Simulation summary

1. amorphous SiO2 with 4.1×10¹⁴ OH/cm², bis(ethylcyclopentadienyl)ruthenium adsorbed on a full inhibitor layer of dichlorodimethylsilane (bound by SiMe2Cl2 + H* → SiC2H6Cl* + HCl; 2.8 per nm²), 1.45 nm² of surface per supercell: rev-vdW-DF2//r2SCAN+rVV10 (remark: not checked against measurements; one patch of a glass that a learned potential made; the slab has a lower form) molecular adsorption energy (negative if bound) -0.56 eV
2. bcc Mo(110) / Pnma Ru2Si(010) junction, from bottom to top, interface supercell of 11:2 surface cells, strain no more than 0.4%, close-packed rows 6° off those of the crystal before: DFT-r2SCAN (remark: an idealized interface) interlayer spacing (between the lower Mo and the upper Ru2Si) 2.23 Å, shortest Mo-Si distance (between the lower Mo and the upper Ru2Si) 2.49 Å, shortest Mo-Ru distance (between the lower Mo and the upper Ru2Si) 2.44 Å
3. amorphous indium gallium zinc oxide with an atomic ratio of In:Ga:Zn = 10:1:1, O atom (neighbours Ga at 1.88 Å (which has 4 O), In at 2.19 Å (6 O), In at 2.21 Å (5 O), In at 2.43 Å (5 O); 3.59 Å from the defect) at interstitial H (charge -1; as H on metal; nearest metals In at 1.9 Å, In at 2.2 Å, In at 2.5 Å, In at 3.4 Å and In at 3.6 Å): LAK ΔSCF on r2SCAN geometries (remark: not checked against measurements; a learned potential made the glass; usually not the lowest form at this charge; includes a lasting rearrangement of the glass; without the cell's charged background, about 0.2 eV higher per unit of positive charge) core-level O 1s binding-energy shift (relative to its element's mean in the defect-free film) -0.01 eV
4. hydroxylated m-HfO2(-111) with singly coordinated and bridging OH at 2.3 and 2.3 per nm² respectively, after HF adsorption of 4.6 per nm², periodic surface cell, 1.31 nm² in area: r2SCAN+rVV10 (remark: a rebuilt layer, which a real surface needn't reach; from a provisional projection) mean ICOHP of the intact back bonds to O before the modification (surface Hf bonded to 1 F of the added atoms) -4.44 eV, mean ICOHP of the intact back bonds to O after the modification (surface Hf bonded to 1 F of the added atoms) -4.50 eV
5. the second transition state in the aqueous cleavage of the Si-O bond of Si(NHSiH3)2(OH)-OSiH3 (a cluster model of silicon oxynitride) by H3PO4, 3 further explicit waters, etchant at 1 mol/L, associative path; at this point: H transfer: B3LYP-D4/C-PCM Si-O distance (bond to the leaving group) 1.652 Å, magnitude of the imaginary frequency 906 cm-1
6. gaseous IrO2F, name: fluorodioxoiridium: ωB97M-V//ωB97X-D3(BJ) ground-state spin multiplicity 1
7. F dopant at the O site of amorphous Ga-Zn-O with cation ratio Ga:Zn = 1:1, oxygen position formerly bound to one gallium (1.89 Å) and three zinc atoms (1.94, 1.97, 2.05 Å): HISS (remark: a learned potential made the glass; not checked against measurements; one site in one model; includes a lasting rearrangement of the glass) transition level below conduction band (+1/-1) 0.49 eV
8. antipolar orthorhombic (Pbca) ZrO2 with Mg on 3.12% of the cation sites and compensating vacancies on 1.56% of the O sites, clamped to the polar phase's (001) plane at +2% biaxial strain, in its own lowest orientation, one quasi-random Zr31MgO63 cell: DFT (LDA) (remark: not checked against measurements) energy relative to the polar Pca21 film -21.2 meV per formula unit
9. Al(Me-amd)I2 adsorbed on Al/Sc-terminated Al3Sc(111), Me-amd: N,N'-dimethylacetamidinate: rev-vdW-DF2 (remark: this method missed its lab check; an adsorbate has partly split; some starts fell apart, so it may be short-lived) adsorption energy (negative if bound) -2.06 eV, formation energy (against Al(s), CH4(g), NH3(g), HI(g) and H2(g)) -0.87 eV
10. surface reaction Rh(CH2CHCH2)(CO)2(ads) + H(ads) → Rh(CO)2(ads) + CH3CHCH2(ads) on the Si-terminated (011) surface of MnP-type RhSi (lattice parameters b < a < c): harmonic transition-state theory on r2SCAN+rVV10//rev-vdW-DF2 (remark: the same calculation in rev-vdW-DF2 missed its lab check on barriers; only an estimate, as no saddle converged) log10 of the forward rate constant in s⁻¹ (200 °C, per site at unit coverages) 8.7, log10 of the forward rate constant in s⁻¹ (300 °C, per site at unit coverages) 9.5, log10 of the forward rate constant in s⁻¹ (400 °C, per site at unit coverages) 10.1, log10 of the backward rate constant in s⁻¹ (300 °C, per site at unit coverages) 5.4
11. MoF6 + SiH2Cl2 → MoHF5 + SiHCl2F (gas-phase ligand exchange): PBE0-D3(BJ)//ωB97X-D3(BJ) (remark: not checked against measurements) reaction enthalpy at 298 K -23.3 kJ/mol
12. the gas-phase reaction Ti(N(CH3)2)2Cl2 → Ti(N(CH3)2)2Cl + Cl: rev-vdW-DF2//PBE0-D3(BJ) (remark: not checked against measurements) reaction enthalpy at 298 K 462.6 kJ/mol
13. interstitial Au in amorphous As2Se3, total charge +3, EF halfway between the band edges, sample mean over cells with the metal at each cell's lowest-energy site: r2SCAN+rVV10 on r2SCAN geometries (remark: not checked against measurements; a learned potential made the glass; the guest binds to a flaw of the glass in some cells) solution energy (against bulk Au) 2.10 eV, solution energy (against a free Au atom) -1.72 eV
14. Be-substituted GaAs (F-43m, Ga-site dopant fraction 6.25%, dopant concentration 1.4×10²¹ cm⁻³), neutral dopants on a regular lattice, r2SCAN cell of the dopant-free crystal, SOC off: TASK on r2SCAN geometries (remark: the same calculation in HSE06 missed its lab check) computed change in the band gap (undoped host with as many holes in jellium) 0.013 eV, rise of the absorption edge (undoped host with as many holes in jellium) 0.648 eV, optical effective mass (undoped host with as many holes in jellium) 0.429 m_e, unscreened plasma energy (undoped host with as many holes in jellium) 2.10 eV
15. the gas-phase dissociative electron attachment e⁻ + SiBr2I → SiBr2 + I⁻: PBE0-D3(BJ)//ωB97X-D3(BJ) (remark: not checked against measurements) thermochemical threshold energy at 0 K -1.31 eV
16. N-covered Mo5Si3(110) surface with Si termination (atomic N adlayer), slab area 1.01 × 10⁻¹⁴ cm² per cell: RPBE//rev-vdW-DF2 (remark: not checked against measurements; the surface itself rearranges; lies above a mixture of thinner and denser layers in rev-vdW-DF2) mean formation energy per adsorbate (9.9 per nm², against N2(g)) -0.04 eV, mean formation energy per adsorbate (11.9 per nm², against N2(g)) -0.18 eV, mean formation energy per adsorbate (13.9 per nm², against N2(g)) -0.23 eV, mean formation energy per adsorbate (16.9 per nm², against N2(g)) -0.11 eV
17. H2Se on an otherwise clean W(110) surface, intact molecule, surface coverage 0.88 nm^-2: RPBE (remark: at best metastable, as a reacted form is lower in r2SCAN+rVV10) shortest bond from adsorbate Se to surface W 2.63 Å
18. a Ga dangling bond (backed by three As) near the interface of Al2O3 on In0.5Ga0.5As(110), 0.8 Å into the In0.5Ga0.5As from interface 2, the lower (110) face of In0.5Ga0.5As against Al2O3: HISS (remark: one site in one model; shallow levels aren't counted) stable charge across the gap of In0.5Ga0.5As 1 e
19. gaseous HfCp(OMe)2⁻, singlet, anion of: (cyclopentadienyl)dimethoxohafnium: ωB97X-D3(BJ) (remark: more diffuse functions might bind the anion more; the ion is at best metastable) shortest Hf-C distance (center to ligand) 2.444 Å, longest Hf-C distance (center to ligand) 2.607 Å, Hf-O distance (center to ligand) 1.968 Å, smallest Cp-Hf-O angle 115 degrees, largest Cp-Hf-O angle 130 degrees, O-Hf-O angle 115 degrees
20. CH2OH(ads) → CH2(ads) + OH(ads) on mixed-terminated (Ni/Si) NiSi(111): RPBE//rev-vdW-DF2 (remark: not checked against measurements) reaction energy (each species adsorbed separately) -1.60 eV
21. gaseous MoO2(NH2)2, name: diamidodioxomolybdenum: B2GP-PLYP-D3(BJ)//ωB97X-D3(BJ) (remark: not checked against measurements; spin-contaminated) vertical ionization energy 9.74 eV
22. H interstitial in amorphous In-Ga-O (In:Ga = 1:2), simulation cell of 180 atoms, sample ID 8: r2SCAN + transition-state theory (remark: a learned potential made the glass; the activation energy is too high, to judge by measurements) log10 of the defect's diffusivity in cm²/s (charge +1, at 100 °C) -22.5, log10 of the defect's diffusivity in cm²/s (charge +1, at 200 °C) -18.0, log10 of the defect's diffusivity in cm²/s (charge +1, at 300 °C) -15.0, log10 of the defect's diffusivity in cm²/s (charge +1, at 400 °C) -12.9
23. hydrogen interstitial (H_i) in a-In-Ga-Zn-O with In:Ga:Zn = 2:1:3, EF = E_CBM, μ = ½E(H2): HISS (remark: a learned potential made the glass; not checked against measurements) standard deviation over sites of the formation energy (charge +1) 0.26 eV, standard deviation over sites of the formation energy (charge -1, counting only the hydride at -1) 0.32 eV
24. intermediate in the aqueous cleavage of the Si-H bond of Si(GeH3)2(SiH3)-H (a cluster model of SiGe) by HF, 3 further explicit waters, etchant at 1 mol/L, associative path; at this point: adduct: ωB97M-V/SMD//B3LYP-D4 Si-H Wiberg bond order (bond to the leaving group) 0.91, intrinsic atomic orbital charge on the central Si 0.45 e, intrinsic atomic orbital charge on the leaving H -0.14 e, Si-F Wiberg bond order (new bond) 0.29
25. dissociative ionization of gaseous NiCl2(AsH3) to NiCl2⁺ + AsH3 + 2e⁻ by electron impact: CCSD(T)//ωB97X-D3(BJ) (remark: not checked against measurements; a ground state's spin is unsure) thermochemical threshold energy at 0 K 12.20 eV
26. MoO3 on Mo(321): optB88-vdW//rev-vdW-DF2 (remark: the same calculation in rev-vdW-DF2 missed its lab check on binding energies) harmonic free energy of adsorption at 10 Pa (200 °C) -5.94 eV, harmonic free energy of adsorption at 10 Pa (300 °C) -5.66 eV, harmonic free energy of adsorption at 10 Pa (400 °C) -5.38 eV
27. a-GaZnO (Ga:Zn = 2:1), O atom (bonded to 3 Ga; 3.77 Å from the defect) at interstitial H (charge -1; as a hydroxyl; nearest metals Ga at 2.5 Å, Ga at 2.5 Å, Zn at 2.6 Å, Zn at 2.7 Å and Ga at 3.1 Å): DFT-r2SCAN (remark: such values missed their lab check; a learned potential made the glass; metals trap two of the electrons, and in HSE06 such forms are almost never as stable as charge +1; includes a lasting rearrangement of the glass) quadrupole coupling C_Q of ¹⁷O 6.76 MHz, field-gradient asymmetry η 0.20
28. polar orthorhombic Hf0.5Zr0.5O2 (space group 29) with cation-site Y at 6.25% and compensating O vacancies on 1.56% of the O sublattice, (001) layer biaxially strained by -3%, one Hf15Zr15Y2O63 quasirandom cell, no configurational averaging: DFT-r2SCAN (remark: not checked against measurements) lattice constant a 5.120 Å, lattice constant b 4.915 Å, lattice constant c 5.211 Å
29. free pair of neutral copper and indium atoms, lowest electronic state found, positive when In carries the partial positive charge: scalar-relativistic r2SCAN dipole moment (0.7 Å apart) -1.15 D, dipole moment (0.8 Å apart) -0.34 D, dipole moment (0.9 Å apart) 0.10 D, dipole moment (1 Å apart) -0.45 D, dipole moment (1.1 Å apart) -1.04 D, dipole moment (1.2 Å apart) -0.90 D
30. F dopant at the O site of amorphous In-Zn-O with cation ratio In:Zn = 1:2, at an O site originally bonded to Zn at 1.95 Å, In at 2.15 Å, In at 2.23 Å, Zn at 2.46 Å, In at 2.48 Å: DD-PBE0 (remark: a learned potential made the glass; not checked against measurements; one site in one model) transition level below conduction band (+1/-1) -1.15 eV
31. bare Pt(111), surface Pt atom (bonded to 9 Pt, and to Ru of the adsorbate; level with the adsorbate-free surface's top heavy atom) beside the adsorbed product of the step Ru(dmbd)(CO)3 → C9H9O3Ru* + H* (Ru(dmbd)(CO)3 dissociates at a C-H bond of one of the diene's methyls; dmbd = 2,3-dimethylbutadiene), coverage 0.94 per nm²: r2SCAN on r2SCAN+rVV10 geometries (remark: the program warned about the relaxation's electronic state; the product may have lower forms) Bader charge of Pt (ground state) -0.13 e, Bader charge of Pt (with the core hole, counting its charge) -0.06 e
32. H loss from cyclo[C(CH2CH3)CH2CH2CH2CH]* to the surface, giving cyclo[C(CH2CH3)CH2CH2CHCH]* + H*, on Ru(0001): RPBE//rev-vdW-DF2 energy of the transition state relative to the gas-phase reactant 0.62 eV